Simulation summary

Within B3LYP-D4/C-PCM with 12 explicit outer waters, [VO(NH2OH)(H2O)4]²⁺ dissolved in water (octahedral, doublet, ligand bound by 1 O on N, protonated at amine N; ligand, in any protonation state: hydroxylamine) is found to have a mean bond length from V to the ligand's O on N of 2.021 Å, a mean distance from vanadium to its oxo oxygen atoms of 1.586 angstrom, an average vanadium–water bond length of 2.110 angstrom, a number of hydrogen bonds donated to outer-sphere water molecules of 9 and a total number of HBs accepted from the outer solvating waters of 3.